DFT results

Formula & System & Method & Remark & IR intensity gained per cell (single-line equivalent at equal height) [km/mol] \\
\hline
otherwise hydrogen-terminated Si(110) surface & gain peak (mostly the symmetric N-H stretch of NH2 bonded to Si) in the infrared difference spectrum (after less before, reacting groups only, field normal to the surface, 20 cm-1 line width) of the step NH3(g) → NH2* + H* (at two bonded surface atoms (bare Si and bare Si)), computational cell 1.3 nm² in area & r²SCAN+rVV10 & not checked against measurements; the product may have lower forms & 1.3 \\
OH-terminated α-cristobalite SiO2(101) with 4.9 single Si-OH groups per nm² & gain peak (mostly the O-H stretch of OH bonded to Si) in the infrared difference spectrum (after less before, reacting groups only, field normal to the surface, 20 cm-1 line width) of the step O-SiMe3* + MoO2Cl2 → O-MoO2Cl* + SiMe3Cl (earlier: SiMe3(NMe2) binds at O-H and loses NMe2 as HNMe2), computational cell 1.6 nm² in area & r²SCAN+rVV10 & not checked against measurements; the product may have lower forms & 42 \\
β-Si3N4(10-10) with 4.5 NH2 and 4.5 NH per nm² & gain peak (mostly the N-H stretch of weakly hydrogen-bonded NH bonded to two Si; the 2nd highest in wavenumber of 3 such) in the infrared difference spectrum (after less before, reacting groups only, field normal to the surface, 20 cm-1 line width) of the step N-H* + HfCl4 → N-HfCl3* + HCl, 1.3 nm² cell & r²SCAN+rVV10 & not checked against measurements; the product may have lower forms & 39 \\